First-principles data

1. OH-terminated amorphous HfO2 (6.7 OH nm⁻²), HfCl4 adsorbed on a full inhibitor layer of pivalic acid (bound by tBuCOOH + OH* → C5H9O2* + H2O; 3.3 per nm²), less one molecule per cell,, 1.19 nm² cell, gas at 10 Pa: transition-state theory on rev-vdW-DF2//r2SCAN+rVV10 (remark: not checked against measurements; one patch of a glass that a learned potential made; with estimated vibrations) log10 of the equilibrium fractional coverage by the intact molecule, ignoring reactions (250 °C) 0.0
2. bare TiN(100) surface, H2 adsorbed on a full inhibitor layer of (dimethylamino)dimethyl(octyl)silane (bound by SiMe2(nOct)(NMe2) → SiC12H28N* + ½ H2; 1.1 per nm²), 1.78 nm² cell, gas at 10 Pa: transition-state theory on rev-vdW-DF2//r2SCAN+rVV10 (remark: r2SCAN+rVV10 missed its lab check on layers' densities and losses; the reference surface relaxed to a lower form) log10 of the equilibrium fractional coverage by the intact molecule, ignoring reactions (250 °C) -10.5
3. Si(100)-(2×1), with one NH2 and one H on each dimer, and every NH2 on the same side of the row, tricarbonyl(trimethylenemethane)ruthenium adsorbed on a full inhibitor layer of butanethiol (bound by BuSH + NH2* → C4H9S* + NH3; 3.4 per nm²), 1.18 nm² cell, gas at 10 Pa: transition-state theory on rev-vdW-DF2//r2SCAN+rVV10 (remark: not checked against measurements; with estimated vibrations) log10 of the equilibrium fractional coverage by the intact molecule, ignoring reactions (250 °C) -10.5
4. bare W(110), bis(cyclopentadienyl)dihydridomolybdenum adsorbed on a full inhibitor layer of butanethiol (bound by BuSH → C4H9S* + ½ H2; 6.1 per nm²), less one molecule per cell,, 1.48 nm² cell, gas at 10 Pa: transition-state theory on optB88-vdW//r2SCAN+rVV10 (remark: not checked against measurements; the reference layer relaxed to a lower form; with estimated vibrations) log10 of the equilibrium fractional coverage by the intact molecule, ignoring reactions (250 °C) -7.0
5. native oxide of tungsten, modeled as amorphous WO3 with 4.1 OH per nm², H2 adsorbed on a full inhibitor layer of butylphosphonic acid (bound by BuPO3H2 + OH* → PC4H10O3* + H2O; 1.4 per nm²), 1.46 nm² cell, gas at 10 Pa: transition-state theory on optB88-vdW//r2SCAN+rVV10 (remark: r2SCAN+rVV10 missed its lab check on layers' densities and losses; one patch of a glass that a learned potential made) log10 of the equilibrium fractional coverage by the intact molecule, ignoring reactions (250 °C) -7.8
6. Cu2O(100) with 5.6 bridging OH per nm² (a model of copper's native oxide), carrying the product of O-H* + WF6 → O-WF5* + HF, H2 adsorbed, 1.43 nm² cell, gas at 10 Pa: transition-state theory on optB88-vdW//r2SCAN+rVV10 (remark: not checked against measurements) log10 of the equilibrium fractional coverage by the intact molecule, ignoring reactions (250 °C) -7.7
7. OH-terminated amorphous SiO2 (4.1 OH nm⁻²), H2O adsorbed on a full inhibitor layer of butanoic acid (bound by nPrCOOH + OH* → C4H7O2* + H2O; 3.4 per nm²), 1.45 nm² cell, gas at 10 Pa: transition-state theory on ωB97M-V//r2SCAN+rVV10 (remark: r2SCAN+rVV10 missed its lab check on layers' densities and losses; one patch of a glass that a learned potential made; the slab has a lower form) log10 of the equilibrium fractional coverage by the intact molecule, ignoring reactions (250 °C) -7.5
8. bare Cu(111), (benzene)(1,3-cyclohexadiene)ruthenium adsorbed on a full inhibitor layer of aniline (bound by aniline → C6H6N* + ½ H2; 5.4 per nm²), 1.48 nm² cell, gas at 10 Pa: transition-state theory on optB88-vdW//r2SCAN+rVV10 (remark: not checked against measurements; with estimated vibrations) log10 of the equilibrium fractional coverage by the intact molecule, ignoring reactions (250 °C) -8.9